Simulation summary

| formula | symmetry | system | theory | remark | result |
|---|---|---|---|---|---|
| heavily doped β-Ga2O3 (C2/m) in which Ge occupies 2.5% of the Ga positions (N_Ge = 9.5×10²⁰ cm⁻³) | - | periodic array of neutral dopants, site beside 4 O, at the undoped r2SCAN lattice, site symmetry m | r2SCAN meta-GGA | not checked against measurements; another form is close in energy, and other methods may prefer it | mean NN distance dNN of Ge 1.777 Å; shortest nearest-neighbour bond length at the germanium atom 1.768 Å; longest bond distance from Ge to its first coordination shell 1.789 Å; Ge offset from the regular lattice position 0.01 Å; ⟨dNN⟩ of the replaced atom in the pure host 1.847 Å; average relative lattice constant change expected on relaxing the supercell 0.177 % |
| CH3_N defect in free-standing single-layer h-BN | - | - | r2SCAN+rVV10+SOC | one charge is never the lowest in HSE06 (negative U); such values missed their lab check | (2+/1+) thermodynamic transition level above the valence band edge -1.49 eV; ε(+2/+1) − E_vac -7.53 eV; (1-/2-) thermodynamic transition level above the valence band edge 4.75 eV; ε(-1/-2) − E_vac -1.29 eV |
| one Li atom on a free-standing 1H-WSe2 sheet with an isolated W vacancy | - | - | HSE06+rVV10 on r2SCAN+rVV10 geometries | not checked against measurements; a trap on the path costs more to leave; from below, a trap on the path costs more to leave; leaving the opening costs more; this method shows no barrier at that structure | penetration barrier from above, relative to the landing site -0.03 eV; Ea for penetration of the sheet from below, from the landing site -0.03 eV |
| amorphous Si3N4 | - | one Kr atom, at one cell's bottleneck, in a ring of 5 Si and 5 N atoms, centred 1.68 Å from the nearest atom of the undisturbed glass, closest contact Kr to Si 2.39 Å | rev-vdW-DF2 on r2SCAN+rVV10 geometries | not checked against measurements; a learned potential made the glass; bonds of the glass change; a lower path may be missing | permeation energy barrier ΔE_perm (top of the easiest pathway through the glass, with the free gas as zero) 8.66 eV; diffusion energy barrier ΔE_diff (top of the easiest pathway through the glass, with the lowest-energy site as zero) 6.99 eV |
| gas-phase reaction between ScCl3 and atomic H yielding ScCl2 and HCl by abstraction | - | - | r2SCAN-D4//ωB97X-D3(BJ) | the same calculation in ωB97M-V missed its lab check on activation energies; the saddle lies below the separated products | enthalpy of activation at 298 K (doublet pathway, from separated reactants) 8.4 kJ mol⁻¹ |
| silicon (100)-(2×1) surface with one NH2 group and one hydrogen atom per dimer and the groups lined up on one side of the row | - | band of the antisymmetric N-H stretch of NH2 bonded to Si (3 modes per cell) at the reacting site before the step N-H* + SiMe3(NMe2) → N-SiMe3* + HNMe2, 1.2 nm² surface cell | DFT (PBEsol) | not checked against measurements | IIR per cell (E ⊥ surface) 3.1 km/mol |
| amorphous MoO3 with 4.1 OH per nm² (a model of molybdenum's native oxide) | - | reaction O-[C3H9Si]* + Hf(NMe2)4 → O-Hf(NMe2)3* + [C3H9Si]NMe2 (Hf(NMe2)4 = tetrakis(dimethylamido)hafnium) at a full inhibitor layer of (dimethylamino)trimethylsilane (bound by SiMe3(NMe2) + H* → SiC3H9* + C2H7N; 2.7 per nm²), less one molecule per cell,, 1.46 nm² cell, gas at 10 Pa | transition-state theory on HSE06-D3(BJ)//r2SCAN+rVV10 | not checked against measurements; a structure isn't fully relaxed; from a constrained structure, not a true saddle; its electronic state is in doubt; may be too low, as electrons probably enter the slab's coarsely sampled conduction band; one patch of a glass that a learned potential made; with estimated vibrations | log10 of the net rate per site in s⁻¹ at 150 °C, for this reaction in the absence of competing ones -24.6; log10 of the net rate per site in s⁻¹ at 250 °C, for this reaction in the absence of competing ones -20.6; log10 of the net rate per site in s⁻¹ at 350 °C, for this reaction in the absence of competing ones -17.8 |
| OH-terminated amorphous SiO2 (4.1 OH nm⁻²) | - | N atom (in C6H20AlN3; bonded to H, 2 C and Al) of reacted Al(NMe2)3 (turned into C6H20AlN3 (with H2 from the slab, on O)), θ = 0.69 nm⁻² | HSE06 ΔSCF on r2SCAN+rVV10 geometries | not checked against measurements; one small patch, and a learned potential made the glass; the surface is metastable, as it has a lower form; other products may be lower | N 1s ΔBE vs. N bonded to 2 C and Al in the gas-phase TDMAA monomer 3.36 eV |
| SiC | P63mc, #186 | bismuth occupying the silicon site at a single Shockley fault with (4,2) stacking on the (0001) plane, 6H polytype, Zhdanov symbol read towards the Si-terminated face, charge state q = +1 | r2SCAN meta-GGA | - | Q_Bader(Bi), site nearest the fault plane 1.40 e; nearest-neighbour distance of Bi at the site closest to the fault plane 2.138 Å; bismuth Bader net charge away from the fault (bulk-like site) 1.39 e; distance between Bi and its closest neighboring atom, far from the fault 2.14 Å |
| ScIrGe | Pnma, #62 | at the r2SCAN equilibrium geometry, lattice constants ordered b < a < c | LAK | - | ρ₀λ product along a (constant mean free path approximation) 71.1 ×10⁻¹⁶ Ω m²; (ρ₀λ)_b, constant mean free path 46.0 ×10⁻¹⁶ Ω m²; ρ₀λ product along c (constant mean free path approximation) 43.3 ×10⁻¹⁶ Ω m²; ρλ product (constant mean free path, from the direction-averaged conductivity) 51.0 ×10⁻¹⁶ Ω m² |
| BeSe | F-43m, #216 | (110) APB with an in-plane rigid-body translation, sheared in-plane away from the ideal structure, repeat length 30 Å | r2SCAN meta-GGA | not checked against measurements | calculated bandgap narrowing 0.085 eV; valence band maximum relative to that of the perfect crystal 0.078 eV; conduction band minimum relative to that of the pristine bulk -0.007 eV |
| the aqueous cleavage of the Si-O bond of Si(OH)F2-OSi(OH)3 (a cluster model of SiO2) by F⁻ | - | 3 further explicit waters, etchant at 1 mol/L, associative path | ωB97M-V/SMD//B3LYP-D4 | this method missed its lab check | ΔGRC relative to isolated reactants (T = 25 °C) -10.3 kJ mol⁻¹; Gibbs free energy change at 25 °C from the separated reactants to transition state 1 (Si-F bond-forming step) 6.1 kJ mol⁻¹; relative Gibbs energy of intermediate 1 (adduct, 25 °C, separated reactants = 0) -29.2 kJ mol⁻¹; G_rel(TS2) at 25 °C (Si–O bond making, isolated reactants = 0) 8.8 kJ mol⁻¹; Gibbs free energy of the second intermediate (adduct) relative to the separated reactants at 25 °C 2.8 kJ mol⁻¹; TS3 free energy relative to infinitely separated reactants (Si–O scission with 3 H transfers, T = 25 °C) 42.2 kJ mol⁻¹ |
| gaseous HfMeF2⁻ | - | singlet, anion of: difluoro(methyl)hafnium | ωB97X-D3(BJ) | - | zero point energy (ZPE) 0.977 eV; harmonic wavenumber of the highest-frequency mode 3077 cm⁻¹ |
| N2H4(ads) → NH2NH(ads) + H(ads) on Ru(0001) at an O precoverage of 11.8 nm⁻² | - | supercell area of 1.02 nm² | RPBE//rev-vdW-DF2 | any barrier to entering the layer is left out | apparent activation barrier, referenced to the gas-phase reactant 1.00 eV |
| ZrO2, polar orthorhombic phase (Pca21) | - | single-domain (101) epitaxial film at +1% in-plane biaxial strain, 1 ∥ long axis, 3 ∥ polarization defined relative to the fluorite phase | r2SCAN+rVV10 | not checked against measurements | elastic modulus C11 351 GPa; elastic modulus C22 390 GPa; elastic modulus C33 374 GPa; elastic modulus C23 123 GPa; elastic modulus C13 101 GPa; elastic modulus C12 129 GPa |
| gas-phase reaction Sb(NMe2)3 + NH3 → Sb(NH2)(NMe2)2 + HNMe2 | - | - | PBE0-D3(BJ) | not checked against measurements; the barrier from the reactants' complex may be much higher | Δ‡H (one step, 298 K, from separated reactants) 62.8 kJ mol⁻¹; activation entropy at 298 K and 1 bar for a single step, relative to separated reactants -159 J/(mol K) |